Simulation summary

Task: estimate the r2SCAN result for S occupying Si sites at the coincidence-lattice interface of tetragonal WSi2(110) against Ti-terminated TiN(111) (solute coverage 1 atom per 0.71 nm², 4:9 coincidence cell, 0.2° rotation, TiN strained 1.2% and 0.4%) (remark: not checked against measurements; an idealized interface, with no sites tried inside the TiN; the conductor would break within itself first).
Answer: bulk-to-free-surface segregation energy of a substitutional solute, bulk WSi2 to WSi2 fracture surface (negative ⇒ segregation favoured) -3.10 eV